Computed values

Q: What does DFT-r2SCAN give for O substituting for H in epsilon-TiH2 in I4/mmm (12.5% O)?
A: The density of states within about 0.4 eV of the Fermi level is 0.336 states/eV per atom.

Task: estimate the RPBE result for a W dopant on a Zr site in HfZr₂TiN₄ in P4/mmm (dopant: W, 12.5%).
Answer: density of states within about 0.4 eV of the Fermi level 0.379 states/eV per atom

Task: estimate the DFT-PBEsol result for the (010) face of orthorhombic NiGe (5.2 Å thick film).
Answer: density of states within about 0.4 eV of the Fermi level 0.551 states/eV per atom

Task: estimate the DFT (LDA) result for a Cu dopant on a Ru site (site 1 of 3) in Ru₃Ir₅ in Amm2 (dopant: Cu, 16.7%).
Answer: density of states within about 0.4 eV of the Fermi level 0.976 states/eV per atom

Task: estimate the r2SCAN+rVV10 result for a Se dopant on a Te site in WVS₂Te₂ in P-6m2 (1 of 8 replaced).
Answer: density of states within about 0.4 eV of the Fermi level 0.291 states/eV per atom, spin polarisation near the Fermi level -46.26 %, net spin moment of the cell 3.988 μB and largest spin moment on one atom 0.936 μB

Task: estimate the BLYP result for an Al dopant on a Pt site in PtPd₂NiSi₂ in P-4m2 (1 of 4 replaced).
Answer: density of states within about 0.4 eV of the Fermi level 0.483 states/eV per atom

Task: estimate the DFT-PBEsol result for NbW₃Si₃Ge in Pmm2.
Answer: density of states within about 0.4 eV of the Fermi level 0.600 states/eV per atom

Q: What does MS2 give for a neutral vacancy on the Pt sublattice (site 1 of 5) in ordered PtS₀.₈Se₁.₂ in P1 (calculated in a cell of 30 atoms) (remark: doubtful)?
A: The density of states within about 0.4 eV of the Fermi level is 0.246 states/eV per atom.

Q: What does DFT-PBEsol give for a C dopant on a B site (site 1 of 4) in Fe₃NiB₄ in Pm (dopant: C, 6.25%)?
A: The density of states within about 0.4 eV of the Fermi level is 0.656 states/eV per atom, the spin polarisation near the Fermi level is -46.46 %, the net spin moment of the cell is 8.551 μB and the largest spin moment on one atom is 0.909 μB.

Q: What does DFT (LDA) give for neutral O at an interstitial site in SnSi₂Ge₃ in P3m1 (calculated in a cell of 24 atoms)?
A: The density of states within about 0.4 eV of the Fermi level is 0.069 states/eV per atom.

Q: What does DFT-r2SCAN give for an O dopant on a N site (next to 6 Zr) in ordered Hf₀.₂₅Zr₀.₇₅N in Pm-3m (1 of 32 replaced)?
A: The density of states within about 0.4 eV of the Fermi level is 0.300 states/eV per atom.

Task: estimate the DFT-r2SCAN result for the neutral W self-interstitial in NbWS₄ in P-6m2 (calculated in a cell of 24 atoms) (remark: doubtful: the average over energy may be far from the value at the Fermi level itself, and can even change the other way).
Answer: density of states within about 0.4 eV of the Fermi level 0.301 states/eV per atom

Task: estimate the DFT-r2SCAN result for an Al dopant on a Ni site (site 2 of 3) in CoNi₃Si₄ in Pm (+2% biaxial strain in the (100) plane (indexed on the ordered cell), 8.33% Al doping).
Answer: density of states within about 0.4 eV of the Fermi level 0.304 states/eV per atom

Task: estimate the PBE+D3(BJ) result for a neutral vacancy on the Ge sublattice (site 4 of 6) in Ge₃C in P3m1 (calculated in a cell of 32 atoms) (remark: doubtful).
Answer: density of states within about 0.4 eV of the Fermi level 0.176 states/eV per atom

Task: estimate the LAK result for TiNbSi4 in Amm2.
Answer: density of states within about 0.4 eV of the Fermi level 0.366 states/eV per atom

Q: What does r2SCAN+SOC give for a neutral vacancy on the Ga sublattice in ordered TiGa₀.₅Al₀.₅ in Pmmm (calculated in a cell of 32 atoms)?
A: The density of states within about 0.4 eV of the Fermi level is 0.776 states/eV per atom.

Q: What does WC give for ordered Ta₀.₅Nb₀.₅Co₃ in Amm2 (remark: doubtful: the average over energy may be far from the value at the Fermi level itself, and can even change the other way)?
A: The density of states within about 0.4 eV of the Fermi level is 1.118 states/eV per atom.

Task: estimate the DFT (LDA) result for a S dopant on a Sb site (next to 3 Ga and 1 In) in CuPt-ordered In₀.₅Ga₀.₅Sb (1 of 14 replaced) (remark: doubtful).
Answer: density of states within about 0.4 eV of the Fermi level 0.127 states/eV per atom

Task: estimate the RPBE result for Hf₂TaNbN₄ in P3m1.
Answer: density of states within about 0.4 eV of the Fermi level 0.266 states/eV per atom

Task: estimate the DFT-PBE result for a Cl dopant on a S site (next to 1 Ta and 2 W) in a sheet of TaWS₄ (dopant: Cl, 6.25%).
Answer: density of states within about 0.4 eV of the Fermi level 0.338 states/eV per atom

Task: estimate the DFT (LDA) result for CoCuGa₃ in P3m1.
Answer: density of states within about 0.4 eV of the Fermi level 0.342 states/eV per atom

Task: estimate the DFT (LDA) result for a Ga dopant on an Al site in NaAlSi in P4/nmm (1 of 8 replaced).
Answer: density of states within about 0.4 eV of the Fermi level 0.165 states/eV per atom

Q: What does AM05 give for the neutral B self-interstitial in RuB₂ in Pmmn (calculated in a cell of 24 atoms)?
A: The density of states within about 0.4 eV of the Fermi level is 0.282 states/eV per atom.

Q: What does DFT-r2SCAN give for a Cd dopant on an Al site in RuCuAl₂ in P4/mmm (1 of 16 replaced)?
A: The density of states within about 0.4 eV of the Fermi level is 0.362 states/eV per atom.